Computed values

When Cd3Zn4Se7 in R3m, rhombohedral is calculated with Stillinger-Weber (force field) (remark: without LO-TO splitting), the highest Γ-point phonon frequency is 323 1/cm. We ran DFT (PBEsol) on silver aluminum diselenide (AgAlSe2) in R-3m, rhombohedral and found that its c33 is 233.8 GPa, its c44 is 1.94 GPa and its ν (Hill average) is 0.388. When Ti4RhAu3 in I4/mmm, tetragonal is calculated with r2SCAN meta-GGA, the lowest zone-center optical phonon frequency (negative if imaginary) is 44.09 1/cm. We ran r2SCAN meta-GGA on TaPt in P4/nmm, tetragonal and found that its DOS within ~0.2 eV of EF is 0.426 states/eV per atom, its mean carrier speed at the Fermi energy is 6.003 10⁵ m/s, its free-carrier plasma energy averaged over all directions is 5.235 eV, its ab-plane unscreened plasma frequency is 5.726 eV, its c-axis Drude plasma frequency is 4.081 eV and its ρ × λ (directional average) is 12.27 10⁻¹⁶ Ω m². We ran HSE06 hybrid DFT on AuSbSn in F-43m, cubic and found that its theoretical band gap is 0.0 eV. We ran DFT (PBEsol) on ordered Cd0.75Hg0.25S0.5Te0.5 in P3m1, trigonal (-1% uniaxial deformation along [0001]) and found that its strain energy Es is 0.535 meV atom⁻¹ and its tension-positive uniaxial stress is -0.581 GPa. When sodium hexafluorobismuthate (NaBiF6) in P312, trigonal is calculated with r2SCAN meta-GGA, the enthalpy of formation is -2.3 eV atom⁻¹. We ran HSE06 hybrid DFT on Mg5Zr3 in I4/mmm, tetragonal and found that its DOS within ~0.2 eV of EF is 0.763 states/eV per atom. When ordered In0.5Al0.5Cl3 in C2, monoclinic ((001) biaxial strain, ε = +1%) is calculated with vdW-DF-cx, the strain energy Es is 1.153 meV atom⁻¹ and the ⟨σ∥⟩ (tension positive) is 0.706 GPa. When InBPSb in R3m, rhombohedral ([0001] axis strained by -1.5%, remaining dimensions unchanged) is calculated with HSE06 hybrid DFT, the theoretical band gap is 1.1 eV. When Ba2SrSiO5 in I4/mcm, tetragonal is calculated with r2SCAN+D3(BJ), the V/N is 16 A^3/atom. When MgTiAgIn in P4mm, tetragonal is calculated with SG4 (remark: without LO-TO splitting), the highest Γ-point phonon frequency is 223 1/cm. When Mg2CdTi3Ru3Ir3 in Imm2 is calculated with LAK (remark: doubtful: it includes the strain energy of another functional's geometry), the MgTiRuIr–CdTiRuIr mixing energy (F-43m endmembers as reference) is -0.546 meV atom⁻¹. When Au2ZnGeS4 in I-4 is calculated with OFR2, the theoretical band gap is 0.0 eV. We ran PET-OMat-S (machine-learned potential) on rubidium cadmium trichloride (RbCdCl3) in P6_3/mmc, hexagonal ((10-10) biaxial strain, ε = +0.75%) and found that its strain energy Es is 0.312 meV atom⁻¹ and its ⟨σ∥⟩ (tension positive) is 0.210 GPa. When ordered ScNi4Al0.5In0.5 in Immm, orthorhombic is calculated with WC (remark: doubtful: it includes the strain energy of another functional's geometry), the enthalpy of formation is -0.4 eV atom⁻¹.